First-principles data

## CH<sub>3</sub>C(O)NCH on Co(0001)
rev-vdW-DF2 results
shortest C-Co distance (adsorbate C, surface Co): 1.88 Å
shortest N-Co distance (adsorbate N, surface Co): 1.99 Å
shortest O-Co distance (adsorbate O, surface Co): 2.08 Å
longest carbon-hydrogen bond length in the adsorbate: 1.10 Å
C–N bond length in the adsorbate: 1.38 Å
intra-adsorbate C–C bond length: 1.49 Å